Computed values

At the DFT (r2SCAN) level, Mo$_{\mathrm{Fe}}$ in PdFe$_2$Zr$_5$ [I4/mcm] (1 in 8) shows an energy of substitution of 0.41 eV.
According to HSE06+D3(BJ), 4H-NbSe2 [P-6m2] has a mean density of states in a window of roughly ±0.4 eV centred on E$_F$ of 0.619 states/eV per atom.
According to DFT-PBEsol, LaPt4Au8 [I4/mmm] has a ΔH$_f$ of -0.26 eV atom⁻¹.
At the DFT (r2SCAN) level, ThLa$_2$CaN$_4$ (100) [I4/mmm] (5.1 Å film) shows an EA of 1.35 eV.
According to DFT (r2SCAN), Bi substituting for Te (next to 3 Ti) in a sheet of ZrTi3Te8 (1 in 24) has a calculated E$_{gap}$ (HOMO-LUMO) of 0.000 eV.
According to DFT-PBEsol, HgAg$_2$GeS$_4$ [I$\bar{4}$] has a V/N of 22.6 Å^3/atom.
At the PET-OMAD-S (machine-learned potential) level, IrZnGa [P-62m] shows a frequency of the lowest Γ-point optical mode (negative values denote imaginary frequencies) of 62.37 cm-1.
According to hybrid DFT (HSE06), Ge$_{\mathrm{Bi}}$ in BiCa$_4$Te$_2$I [I4/mmm] (1 in 4) has a M$_{tot}$ per cell of 1 μ_B and a maximum atom-resolved spin moment of 0.432 μ_B.
According to hybrid DFT (HSE06), RuCs$_4$O$_4$ (100) [I4/m] (12.8 Å film) (remark: not the ground state) has an ionization energy of 2.40 eV.
At the hybrid DFT (HSE06) level, Co$_{\mathrm{Ni}}$ in Ni$_2$PdS$_4$ [I4$_1$/amd] (1 in 8) shows a mean density of states in a window of roughly ±0.4 eV centred on E$_F$ of 0.236 states/eV per atom.
According to DFT (r2SCAN), Pt$_5$Co$_4$Fe [Pmmm] has a mean density of states in a window of roughly ±0.4 eV centred on E$_F$ of 0.752 states/eV per atom, a spin polarization P close to the Fermi level of -60.93 % and a maximum atom-resolved spin moment of 3.342 μ_B.
According to WC, TiSrSb$_2$ (11$\bar{2}$0) [R$\bar{3}$m] (8.2 Å film) has an ionization energy of 3.43 eV.
According to DFT-PBEsol, Se$_{\mathrm{As}}$ (next to 2 Ga and 2 In) in Ga$_3$InPAs$_3$ [P1] (1 in 12) (remark: doubtful) has an energy of substitution of -0.02 eV.
At the DFT (LDA) level, v$_{\mathrm{Se}}^{0}$ (site 2 of 4) in Cd$_3$Mg$_2$SSe$_4$ [Cm] (30-atom cell, from the pure elements) (remark: doubtful: it includes the strain energy of another functional's geometry) shows a formation energy of 3.07 eV.
At the hybrid DFT (HSE06) level, the (010) surface of CaCO3-IIIb [P-1] (12.1 Å film) shows an ionization energy of 7.52 eV.
At the SOGGA level, Co$_4$Mo [C2/m] shows a calculated E$_{gap}$ of 0.00 eV.